Relaxed structures from a DFT study of interstitial N at the C core of the Frank partial of vacancy type in SiC (P63mc)

They can include metastable forms and reference structures, such as a clean host or a free molecule. Learned potentials proposed many of the starting structures, and made any amorphous part.

The defect in the dipole's cell (C360NSi360, charge -1), relaxed in r2SCAN:
721
Lattice="15.9459 -19.0004 0.0069 16.0182 19.0004 0.1043 0 0 12.3107" pbc="T T T"
C 14.199 -6.486 0.041
Si 24.798 -8.034 0.065
C 19.483 -6.546 0.057
Si 15.989 -5.93 0.053
Si 21.24 -5.86 0.063
C 16.037 -4.06 0.077
C 21.255 -4.001 0.073
C 10.727 -3.704 0.051
Si 12.583 -3.352 0.072
Si 17.807 -3.436 0.078
C 17.883 -1.567 0.097
C 12.769 -1.531 0.123
Si 11.115 -0.872 0.104
Si 16.155 -0.935 0.109
Si 21.358 -0.899 0.091
C 16.128 0.928 0.127
C 21.244 0.919 0.118
Si 19.534 1.543 0.112
Si 14.408 1.551 0.147
C 9.012 2.874 0.112
C 14.296 3.409 0.122
C 19.492 3.419 0.102
Si 10.757 3.765 0.123
Si 21.261 3.967 0.096
Si 16.042 4.056 0.11
C 10.695 5.611 0.096
Si 7.112 5.755 0.058
C 21.281 5.841 0.089
C 16.012 5.929 0.096
Si 12.466 6.382 0.097
Si 17.778 6.566 0.091
C 7.127 7.657 0.059
C 12.469 8.256 0.085
Si 10.661 8.688 0.078
Si 15.994 9.077 0.082
C 10.663 10.565 0.067
C 11.182 0.905 0.182
Si 9.412 1.089 0.252
Si 6.355 0.337 1.313
C 4.487 -0.349 1.392
C 16.78 -16.753 1.499
C 18.617 -14.199 1.534
C 13.238 -14.033 1.525
Si 15.03 -13.487 1.531
C 9.734 -11.095 1.532
Si 13.287 -10.821 1.546
C 7.947 -8.385 1.515
Si 11.516 -8.148 1.546
C 6.172 -5.664 1.496
Si 7.976 -5.215 1.488
C 8.022 -3.25 1.461
C 2.621 -2.904 1.474
Si 4.447 -2.311 1.455
Si 0.776 0.322 1.465
C 6.309 2.341 1.494
Si 2.653 2.878 1.493
Si 20.4 -13.511 1.553
C 15.045 -11.566 1.55
C 20.401 -11.585 1.575
Si 18.607 -10.993 1.565
C 18.599 -9.095 1.578
C 13.268 -8.925 1.557
C 23.925 -8.746 1.601
Si 16.832 -8.455 1.574
Si 22.119 -8.301 1.592
C 16.847 -6.567 1.591
C 22.119 -6.438 1.601
C 11.523 -6.259 1.558
Si 18.616 -5.934 1.598
Si 13.347 -5.837 1.583
Si 23.867 -5.702 1.604
C 18.651 -4.065 1.615
C 13.407 -3.984 1.617
C 23.845 -3.889 1.607
Si 15.2 -3.42 1.621
Si 20.405 -3.399 1.615
Si 9.855 -3.049 1.58
Si 25.489 -2.953 1.607
C 29.109 -2.934 1.603
C 20.494 -1.546 1.629
Si 24.223 -1.067 1.604
Si 18.744 -0.933 1.638
C 30.895 -0.307 1.591
C 25.293 0.467 1.582
Si 27.187 0.527 1.597
C 27.375 2.525 1.612
Si 29.184 3.026 1.613
Si 8.029 3.32 1.622
C 22.1 3.35 1.635
Si 23.887 3.783 1.615
Si 18.651 4.049 1.641
C 8.026 5.223 1.604
C 23.938 5.644 1.62
C 13.374 5.842 1.639
C 18.643 5.928 1.631
Si 25.757 5.998 1.627
Si 9.777 6.106 1.628
Si 15.132 6.537 1.634
Si 20.424 6.494 1.627
C 9.797 7.984 1.617
Si 7.981 8.38 1.601
C 15.123 8.422 1.623
C 20.418 8.384 1.62
Si 23.995 8.716 1.624
Si 13.331 8.946 1.622
Si 18.657 9.067 1.618
C 13.318 10.843 1.61
C 18.638 10.967 1.608
Si 11.509 11.306 1.606
Si 22.206 11.411 1.612
Si 16.855 11.629 1.609
C 11.493 13.218 1.6
C 16.836 13.552 1.6
Si 13.212 14.093 1.601
Si 18.63 14.167 1.596
Si 14.964 16.755 1.59
C 15.296 -1.557 1.653
N 10.176 -1.246 1.655
Si 13.586 -0.913 1.678
C 9.167 -0.11 1.679
C 13.584 0.925 1.707
C 18.681 0.927 1.653
Si 11.858 1.512 1.748
Si 22.199 1.481 1.663
Si 16.962 1.561 1.663
C 11.683 3.321 1.675
C 16.895 3.438 1.65
Si 13.421 3.993 1.661
C 7.998 0.035 2.366
C 6.951 -0.721 2.935
C 14.044 -16.691 3.044
Si 15.866 -16.099 3.044
C 8.835 -5.946 3.04
Si 5.278 -4.987 3.031
C 5.285 -3.074 3.007
Si 7.098 -2.614 3.007
C 1.702 -0.33 2.995
Si 3.532 0.301 2.962
C 3.572 2.236 3.028
Si 5.376 2.926 3.045
C 15.915 -14.171 3.067
Si 17.709 -13.555 3.076
Si 12.383 -13.297 3.067
C 17.719 -11.635 3.098
C 12.388 -11.378 3.081
Si 15.943 -10.968 3.093
Si 21.263 -10.881 3.121
Si 10.638 -10.572 3.073
C 15.937 -9.072 3.107
C 21.253 -8.996 3.127
C 10.602 -8.673 3.079
Si 14.181 -8.366 3.102
Si 19.475 -8.432 3.121
Si 24.798 -8.035 3.143
Si 8.848 -7.855 3.054
C 14.199 -6.486 3.12
C 19.483 -6.547 3.135
C 24.8 -6.168 3.143
Si 15.989 -5.93 3.132
Si 21.24 -5.86 3.14
Si 10.662 -5.574 3.096
Si 26.518 -5.253 3.146
C 10.709 -3.685 3.13
Si 22.996 -3.305 3.146
C 26.491 -3.33 3.145
Si 28.156 -2.323 3.142
C 23.156 -1.42 3.147
C 28.078 -0.271 3.136
Si 29.954 0.352 3.134
Si 24.456 1.262 3.114
C 24.713 3.102 3.15
C 5.376 4.881 3.089
Si 7.112 5.751 3.137
C 7.127 7.655 3.137
C 10.663 10.564 3.145
C 21.301 10.842 3.149
Si 14.172 11.554 3.148
Si 19.527 11.567 3.149
C 14.143 13.492 3.141
C 19.505 13.478 3.137
Si 15.92 14.184 3.138
C 15.896 16.112 3.129
Si 17.711 16.744 3.116
C 16.037 -4.06 3.156
C 21.256 -4.001 3.151
Si 17.806 -3.435 3.157
Si 12.563 -3.341 3.158
C 17.88 -1.566 3.177
C 12.696 -1.512 3.212
Si 16.15 -0.933 3.192
Si 21.359 -0.899 3.169
C 16.123 0.93 3.208
C 21.245 0.919 3.196
Si 19.535 1.544 3.191
Si 14.401 1.552 3.235
C 8.994 2.912 3.182
Si 26.543 3.319 3.154
C 14.295 3.409 3.202
C 19.492 3.419 3.18
Si 10.738 3.768 3.202
Si 21.262 3.967 3.174
Si 16.04 4.056 3.189
C 26.609 5.254 3.165
C 10.691 5.615 3.173
C 21.28 5.841 3.166
C 16.011 5.929 3.175
Si 23.081 6.317 3.16
Si 12.463 6.382 3.175
Si 17.777 6.565 3.169
C 23.078 8.201 3.161
C 12.469 8.256 3.163
C 17.768 8.459 3.16
Si 10.66 8.687 3.156
Si 21.323 8.945 3.157
Si 15.993 9.075 3.16
C 15.972 10.977 3.15
Si 11.01 -0.869 3.296
C 10.998 0.904 3.293
Si 9.158 1.1 3.44
Si 6.177 0.2 4.415
C 7.982 -3.362 4.538
Si 4.411 -2.338 4.539
C 4.391 -0.383 4.509
Si 0.769 0.321 4.548
C 16.776 -16.754 4.579
C 18.615 -14.199 4.612
C 13.238 -14.033 4.603
Si 15.03 -13.487 4.609
Si 20.399 -13.511 4.634
C 15.045 -11.566 4.628
C 9.734 -11.096 4.609
Si 18.607 -10.993 4.643
Si 13.287 -10.821 4.623
C 13.267 -8.925 4.635
C 7.945 -8.389 4.592
Si 11.514 -8.147 4.622
C 11.52 -6.257 4.634
C 6.153 -5.693 4.573
Si 7.96 -5.257 4.574
C 2.599 -2.921 4.556
C 6.317 2.273 4.566
Si 2.649 2.878 4.574
C 20.401 -11.585 4.654
C 18.599 -9.095 4.655
C 23.925 -8.748 4.679
Si 16.832 -8.456 4.651
Si 22.119 -8.302 4.67
C 16.847 -6.567 4.668
C 22.119 -6.438 4.678
Si 18.616 -5.934 4.676
Si 13.344 -5.834 4.66
Si 23.867 -5.703 4.682
C 18.651 -4.065 4.692
C 13.4 -3.982 4.692
C 23.845 -3.889 4.685
Si 15.192 -3.418 4.697
Si 20.405 -3.399 4.693
Si 9.797 -3.027 4.681
Si 25.49 -2.954 4.685
C 29.107 -2.935 4.681
C 15.278 -1.554 4.726
C 20.494 -1.545 4.707
Si 24.224 -1.067 4.681
Si 18.743 -0.932 4.715
C 30.891 -0.308 4.67
C 25.294 0.467 4.66
Si 27.187 0.527 4.675
C 18.681 0.928 4.73
Si 22.201 1.481 4.74
Si 16.962 1.562 4.74
C 27.375 2.525 4.69
Si 29.184 3.025 4.691
Si 8.021 3.313 4.707
C 11.672 3.314 4.744
C 16.896 3.439 4.727
C 22.101 3.35 4.712
Si 23.887 3.783 4.693
Si 13.412 3.989 4.737
Si 18.651 4.049 4.719
C 8.021 5.22 4.69
C 23.938 5.644 4.697
C 13.37 5.839 4.716
C 18.643 5.929 4.709
Si 25.757 5.997 4.705
Si 9.775 6.102 4.708
Si 15.129 6.535 4.712
Si 20.424 6.494 4.705
C 9.797 7.982 4.697
Si 7.981 8.378 4.679
C 15.122 8.421 4.701
C 20.419 8.384 4.698
Si 23.995 8.713 4.701
Si 13.33 8.945 4.7
Si 18.657 9.066 4.699
C 13.317 10.841 4.689
C 18.637 10.965 4.692
Si 11.508 11.306 4.684
Si 22.196 11.398 4.692
Si 16.853 11.625 4.689
C 11.493 13.217 4.679
C 16.829 13.545 4.68
Si 13.211 14.092 4.679
Si 18.62 14.156 4.674
Si 14.962 16.754 4.669
C 9.919 -1.184 4.807
Si 13.56 -0.914 4.759
C 13.552 0.925 4.772
Si 11.812 1.5 4.826
C 8.741 -0.071 5.103
C 7.272 -0.559 5.712
Si 7.163 -2.522 6.017
C 14.043 -16.691 6.123
Si 15.865 -16.099 6.124
C 15.914 -14.171 6.145
Si 12.383 -13.297 6.144
Si 8.847 -7.862 6.135
C 8.832 -5.962 6.119
Si 5.303 -4.962 6.106
C 5.331 -3.013 6.078
C 1.687 -0.33 6.085
Si 3.508 0.297 6.057
C 3.57 2.233 6.106
Si 5.384 2.911 6.119
Si 17.708 -13.554 6.154
C 17.718 -11.635 6.176
C 12.388 -11.379 6.159
Si 15.942 -10.968 6.171
Si 21.263 -10.881 6.199
Si 10.639 -10.573 6.151
C 15.937 -9.072 6.185
C 21.253 -8.996 6.204
C 10.603 -8.675 6.156
Si 14.18 -8.366 6.179
Si 19.475 -8.432 6.199
Si 24.798 -8.035 6.22
C 14.198 -6.486 6.196
C 19.484 -6.547 6.212
C 24.8 -6.169 6.221
Si 15.988 -5.929 6.208
Si 21.241 -5.86 6.218
Si 10.658 -5.578 6.175
Si 26.518 -5.253 6.224
C 16.035 -4.06 6.231
C 21.257 -4.001 6.228
C 10.704 -3.707 6.209
Si 17.804 -3.435 6.233
Si 12.55 -3.339 6.234
Si 22.996 -3.305 6.224
C 26.491 -3.33 6.224
Si 28.155 -2.324 6.22
C 23.157 -1.42 6.224
Si 21.361 -0.899 6.245
C 28.078 -0.271 6.215
Si 29.953 0.352 6.214
Si 24.456 1.262 6.191
C 24.713 3.102 6.227
Si 26.543 3.319 6.232
C 5.378 4.872 6.163
C 26.609 5.253 6.243
Si 7.111 5.75 6.218
C 21.281 5.841 6.244
Si 23.081 6.316 6.238
Si 17.777 6.565 6.248
C 7.126 7.654 6.217
C 23.079 8.2 6.24
C 12.468 8.253 6.24
C 17.768 8.458 6.24
Si 10.66 8.686 6.234
Si 21.322 8.943 6.238
Si 15.993 9.075 6.239
C 10.663 10.564 6.223
C 21.301 10.837 6.232
C 15.971 10.977 6.23
Si 14.171 11.553 6.227
Si 19.534 11.575 6.227
C 14.142 13.491 6.22
C 19.521 13.498 6.215
Si 15.919 14.184 6.218
C 15.892 16.111 6.21
Si 17.705 16.743 6.2
C 17.875 -1.565 6.251
C 12.684 -1.512 6.293
Si 10.973 -0.875 6.339
Si 16.143 -0.933 6.264
C 16.115 0.93 6.277
C 21.247 0.919 6.272
Si 19.538 1.544 6.266
Si 14.388 1.551 6.301
C 8.98 2.861 6.261
C 14.292 3.409 6.276
C 19.493 3.419 6.256
Si 10.73 3.746 6.279
Si 21.262 3.967 6.251
Si 16.038 4.056 6.264
C 10.687 5.602 6.251
C 16.01 5.929 6.252
Si 12.46 6.377 6.252
C 11.032 0.911 6.392
Si 9.212 1.021 6.528
Si 6.34 0.242 7.413
C 4.482 -0.356 7.541
C 6.162 -5.679 7.65
Si 7.966 -5.233 7.638
C 7.994 -3.322 7.589
C 2.621 -2.905 7.631
Si 4.445 -2.308 7.607
Si 0.768 0.322 7.63
C 6.342 2.289 7.646
C 16.778 -16.753 7.658
C 18.615 -14.198 7.69
C 13.237 -14.033 7.681
Si 15.03 -13.487 7.687
Si 20.401 -13.515 7.709
C 15.045 -11.566 7.706
C 20.401 -11.587 7.73
C 9.734 -11.096 7.687
Si 18.607 -10.994 7.72
Si 13.287 -10.822 7.701
C 18.6 -9.096 7.733
C 13.268 -8.926 7.712
Si 16.832 -8.456 7.728
C 7.944 -8.39 7.672
Si 22.12 -8.302 7.748
Si 11.515 -8.149 7.7
C 16.847 -6.568 7.744
C 11.521 -6.262 7.712
Si 13.343 -5.834 7.736
C 25.293 0.467 7.738
Si 2.652 2.88 7.651
Si 14.962 16.755 7.749
C 23.925 -8.748 7.757
C 22.119 -6.438 7.756
Si 18.616 -5.935 7.752
Si 23.867 -5.702 7.759
C 18.651 -4.066 7.767
C 13.401 -3.983 7.766
C 23.845 -3.889 7.763
Si 15.191 -3.418 7.772
Si 20.406 -3.399 7.769
Si 9.814 -3.018 7.755
Si 25.489 -2.954 7.763
C 29.107 -2.935 7.76
C 15.281 -1.555 7.801
C 20.495 -1.546 7.782
Si 24.223 -1.067 7.759
Si 13.559 -0.915 7.826
Si 18.745 -0.932 7.787
C 30.89 -0.307 7.752
Si 27.186 0.527 7.753
C 13.568 0.925 7.85
C 18.684 0.928 7.801
Si 22.199 1.481 7.818
Si 16.965 1.562 7.808
C 27.375 2.525 7.768
Si 29.184 3.025 7.77
Si 8.031 3.31 7.778
C 11.678 3.318 7.824
C 16.897 3.439 7.802
C 22.1 3.35 7.79
Si 23.887 3.783 7.771
Si 13.414 3.992 7.812
Si 18.652 4.049 7.795
C 8.027 5.217 7.766
C 23.938 5.644 7.776
C 13.372 5.841 7.793
C 18.644 5.929 7.787
Si 25.757 5.997 7.783
Si 9.777 6.099 7.785
Si 15.13 6.536 7.789
Si 20.424 6.494 7.783
C 9.798 7.98 7.774
Si 7.982 8.378 7.757
C 15.123 8.422 7.78
C 20.419 8.384 7.778
Si 23.995 8.713 7.781
Si 13.33 8.944 7.777
Si 18.658 9.069 7.777
C 13.317 10.841 7.767
C 18.64 10.971 7.769
Si 11.508 11.306 7.762
Si 22.2 11.405 7.769
Si 16.856 11.63 7.766
C 11.493 13.217 7.757
C 16.838 13.552 7.757
Si 13.212 14.093 7.758
Si 18.632 14.169 7.752
C 9.949 -1.183 7.917
Si 11.834 1.505 7.901
C 8.767 -0.075 8.184
C 7.289 -0.558 8.776
Si 7.177 -2.507 9.08
Si 3.559 0.308 9.114
C 14.043 -16.69 9.201
Si 15.865 -16.098 9.201
C 15.914 -14.17 9.222
Si 17.708 -13.553 9.231
Si 12.383 -13.297 9.222
C 12.388 -11.378 9.237
Si 15.943 -10.968 9.248
Si 10.638 -10.572 9.229
C 10.602 -8.674 9.234
Si 8.847 -7.853 9.21
C 8.833 -5.947 9.192
Si 10.663 -5.575 9.25
Si 5.309 -4.95 9.182
C 5.345 -3.001 9.152
C 1.718 -0.324 9.152
C 3.584 2.24 9.18
Si 5.396 2.916 9.195
C 5.381 4.875 9.24
C 17.718 -11.634 9.253
Si 21.264 -10.881 9.276
C 15.937 -9.072 9.262
C 21.254 -8.996 9.281
Si 14.181 -8.367 9.255
Si 19.475 -8.432 9.276
Si 24.799 -8.034 9.298
C 14.2 -6.488 9.271
C 19.483 -6.547 9.29
C 24.8 -6.168 9.298
Si 15.989 -5.931 9.284
Si 21.24 -5.86 9.295
Si 26.518 -5.252 9.302
C 16.038 -4.062 9.305
C 21.256 -4.001 9.306
C 10.714 -3.707 9.289
Si 17.807 -3.436 9.308
Si 12.559 -3.34 9.309
Si 22.995 -3.305 9.301
C 26.491 -3.33 9.301
Si 28.155 -2.323 9.298
C 17.885 -1.567 9.324
C 23.156 -1.42 9.302
Si 16.157 -0.934 9.333
Si 21.359 -0.899 9.323
C 28.077 -0.27 9.293
Si 29.952 0.353 9.293
C 16.136 0.929 9.348
Si 24.455 1.262 9.269
Si 19.534 1.543 9.343
C 8.992 2.863 9.339
C 24.712 3.102 9.305
Si 26.543 3.319 9.31
C 19.492 3.419 9.334
Si 21.261 3.967 9.329
Si 16.042 4.058 9.34
C 26.609 5.254 9.321
C 10.69 5.604 9.329
Si 7.115 5.749 9.294
C 21.28 5.841 9.323
C 16.013 5.931 9.329
Si 23.081 6.317 9.317
Si 12.462 6.379 9.329
Si 17.779 6.567 9.325
C 7.128 7.653 9.294
C 23.078 8.201 9.319
C 12.468 8.254 9.318
C 17.769 8.461 9.317
Si 10.661 8.686 9.311
Si 21.324 8.947 9.316
Si 15.994 9.077 9.316
C 10.663 10.564 9.3
C 21.304 10.844 9.31
C 15.973 10.98 9.307
Si 14.173 11.555 9.304
Si 19.538 11.582 9.305
C 14.146 13.494 9.297
C 19.527 13.505 9.293
Si 15.925 14.188 9.295
C 15.902 16.116 9.286
Si 17.722 16.751 9.274
C 12.705 -1.514 9.373
Si 10.999 -0.871 9.415
C 21.244 0.919 9.35
Si 14.418 1.553 9.365
C 14.299 3.411 9.35
Si 10.739 3.75 9.355
C 11.059 0.916 9.47
Si 9.24 1.028 9.591
Si 6.352 0.25 10.494
C 4.498 -0.352 10.618
C 16.781 -16.751 10.732
C 7.946 -8.383 10.75
C 6.166 -5.67 10.727
Si 7.968 -5.22 10.714
C 8.002 -3.305 10.669
C 2.63 -2.9 10.709
Si 4.456 -2.301 10.683
Si 0.782 0.324 10.701
C 6.348 2.298 10.728
Si 2.654 2.88 10.724
C 18.616 -14.197 10.765
C 13.238 -14.032 10.758
Si 15.03 -13.487 10.764
Si 20.399 -13.509 10.783
C 15.045 -11.566 10.783
C 20.4 -11.583 10.806
C 9.734 -11.095 10.765
Si 18.606 -10.992 10.797
Si 13.287 -10.822 10.778
C 18.599 -9.095 10.81
C 13.268 -8.926 10.79
C 23.925 -8.747 10.834
Si 16.832 -8.455 10.806
Si 22.119 -8.301 10.825
Si 11.516 -8.149 10.777
C 16.846 -6.567 10.823
C 22.119 -6.438 10.834
C 11.524 -6.262 10.788
Si 18.615 -5.934 10.83
Si 13.348 -5.838 10.811
Si 23.867 -5.702 10.837
C 18.65 -4.065 10.846
C 13.41 -3.989 10.84
C 23.845 -3.889 10.84
Si 15.202 -3.422 10.847
Si 20.405 -3.399 10.847
Si 9.823 -3.016 10.824
Si 25.489 -2.953 10.84
C 29.11 -2.933 10.836
Si 24.222 -1.067 10.837
C 30.898 -0.305 10.825
C 25.292 0.467 10.816
Si 27.186 0.527 10.831
C 27.375 2.525 10.845
Si 29.184 3.026 10.847
Si 23.887 3.783 10.848
C 8.03 5.216 10.845
Si 7.982 8.38 10.834
C 13.318 10.843 10.844
C 18.642 10.974 10.846
Si 11.509 11.307 10.839
Si 22.202 11.412 10.846
Si 16.858 11.632 10.844
C 11.494 13.218 10.834
C 16.842 13.555 10.835
Si 13.213 14.094 10.834
Si 18.637 14.173 10.83
Si 14.967 16.757 10.824
C 15.31 -1.56 10.873
C 20.494 -1.546 10.861
Si 13.604 -0.915 10.885
Si 18.744 -0.933 10.867
C 13.619 0.924 10.909
C 18.682 0.927 10.883
Si 11.906 1.518 10.942
Si 22.198 1.48 10.896
Si 16.963 1.56 10.89
Si 8.038 3.312 10.851
C 11.692 3.325 10.901
C 16.895 3.438 10.881
C 22.1 3.35 10.868
Si 13.426 3.998 10.889
Si 18.651 4.049 10.873
C 23.938 5.644 10.853
C 13.376 5.845 10.871
C 18.644 5.929 10.864
Si 25.757 5.998 10.861
Si 9.779 6.102 10.861
Si 15.133 6.538 10.866
Si 20.424 6.495 10.861
C 9.798 7.982 10.851
C 15.124 8.423 10.856
C 20.419 8.386 10.855
Si 23.995 8.717 10.858
Si 13.331 8.946 10.854
Si 18.659 9.071 10.854
C 9.973 -1.181 11.008
C 8.795 -0.063 11.249
C 7.312 -0.527 11.873
C 5.354 -2.992 12.234
Si 7.183 -2.479 12.163
C 1.718 -0.324 12.227
Si 3.56 0.309 12.19
C 14.044 -16.69 12.277
Si 15.867 -16.098 12.277
C 15.915 -14.17 12.299
Si 17.709 -13.554 12.308
Si 12.383 -13.297 12.3
C 17.719 -11.635 12.331
C 12.388 -11.377 12.315
Si 15.943 -10.968 12.326
Si 10.638 -10.571 12.306
C 15.937 -9.071 12.34
C 10.602 -8.671 12.312
Si 14.181 -8.366 12.334
Si 8.848 -7.849 12.288
C 8.837 -5.936 12.271
Si 10.669 -5.58 12.325
Si 5.314 -4.943 12.26
Si 24.454 1.262 12.347
C 3.579 2.242 12.254
Si 5.38 2.933 12.268
C 5.377 4.886 12.313
Si 17.721 16.751 12.35
Si 21.263 -10.88 12.353
C 21.253 -8.995 12.359
Si 19.475 -8.431 12.354
C 24.8 -6.168 12.376
Si 26.518 -5.252 12.379
Si 22.995 -3.305 12.379
C 26.491 -3.329 12.378
Si 28.156 -2.323 12.375
C 23.155 -1.42 12.38
C 28.079 -0.27 12.369
Si 29.955 0.353 12.368
C 24.712 3.102 12.383
Si 26.543 3.319 12.387
C 26.609 5.254 12.398
Si 23.081 6.318 12.394
C 23.079 8.202 12.395
C 17.768 8.459 12.392
Si 21.324 8.948 12.393
C 21.305 10.847 12.386
C 15.973 10.98 12.383
Si 14.173 11.556 12.381
Si 19.539 11.582 12.383
C 14.145 13.494 12.373
C 19.531 13.508 12.372
Si 15.924 14.188 12.371
C 15.902 16.116 12.362
